Sr2HfTe4 [Pbam, No. 55] / PET-OMAD-S (machine-learned potential) / lowest optical phonon at the zone centre (negative if imaginary) 19.40 cm⁻¹
MnNi5 [Cmmm, No. 65] / PBEsol / lowest optical phonon at the zone centre (negative if imaginary) 192.3 cm⁻¹
AlSnO3 [P-31m, No. 162] / MACE-MPA-0+D3(BJ) (machine-learned potential) / lowest optical phonon at the zone centre (negative if imaginary) -77.79 cm⁻¹
La3NOS2 [C2/m, No. 12] / PBEsol / lowest optical phonon at the zone centre (negative if imaginary) 62.66 cm⁻¹
Cd5SeTe4 [I-4m2, No. 119] / MACE-MPA-0 (machine-learned potential) / lowest optical phonon at the zone centre (negative if imaginary) 28.44 cm⁻¹
Hf5Zr2N2 [C2/m, No. 12] / PET-OMat-S (machine-learned potential) / lowest optical phonon at the zone centre (negative if imaginary) 78.57 cm⁻¹
NaFeO6I [P312, No. 149] / PBEsol / lowest optical phonon at the zone centre (negative if imaginary) 143.3 cm⁻¹
SrLaCu2Sb2 [P-3m1, No. 164] / PBEsol / lowest optical phonon at the zone centre (negative if imaginary) 75.95 cm⁻¹
Rh3Sn [Pm-3m, No. 221] / PET-OMAD-S (machine-learned potential) / lowest optical phonon at the zone centre (negative if imaginary) 131.2 cm⁻¹
Cd2ZnSeTe2 [I-4m2] / PET-MAD-S 1.6 (machine-learned potential) / lowest optical phonon at the zone centre (negative if imaginary) 44.17 cm⁻¹
Sc8C2N3 [C2/m, No. 12] / PET-OMAD-S (machine-learned potential) / lowest optical phonon at the zone centre (negative if imaginary) 189.1 cm⁻¹
Sc6N5 [C2/m] / MACE-MPA-0 (machine-learned potential) / lowest optical phonon at the zone centre (negative if imaginary) 198.4 cm⁻¹
MoIr2Al [P4/mmm, No. 123] / PET-OMAD-S (machine-learned potential) / lowest optical phonon at the zone centre (negative if imaginary) 110.1 cm⁻¹
Ru2IrCo4 [R3m] / r²SCAN (remark: doubtful) / lowest optical phonon at the zone centre (negative if imaginary) 55.31 cm⁻¹
CoAg3Cu2 [P3m1, No. 156] / EAM (force field) / lowest optical phonon at the zone centre (negative if imaginary) 43.35 cm⁻¹
BaPdCuGa2 [P4/nmm] / PET-OMat-S (machine-learned potential) / lowest optical phonon at the zone centre (negative if imaginary) 54.21 cm⁻¹
BaLaNi2As2 [P-3m1, No. 164] / PBEsol / lowest optical phonon at the zone centre (negative if imaginary) 72.81 cm⁻¹
Hf2WTiO8 [Cmm2] / PET-OMat-S (machine-learned potential) / lowest optical phonon at the zone centre (negative if imaginary) -317.3 cm⁻¹
TiTaGe [I4/mmm] / PET-OMat-S (machine-learned potential) / lowest optical phonon at the zone centre (negative if imaginary) 99.87 cm⁻¹
Au5Cu3 [P4/mmm, No. 123] / EAM (force field) / lowest optical phonon at the zone centre (negative if imaginary) 39.94 cm⁻¹
Sc2BiSbO8 [Cmmm] / SevenNet-0 (machine-learned potential) / lowest optical phonon at the zone centre (negative if imaginary) 99.32 cm⁻¹
Ca4AgCuN2 [Amm2] / PBEsol / lowest optical phonon at the zone centre (negative if imaginary) 72.27 cm⁻¹
CoNi3Cu2 [P-3m1] / EAM (force field) / lowest optical phonon at the zone centre (negative if imaginary) 111.2 cm⁻¹
CsGaSe2 [C2/c] / PET-MAD-S 1.6 (machine-learned potential) / lowest optical phonon at the zone centre (negative if imaginary) 29.25 cm⁻¹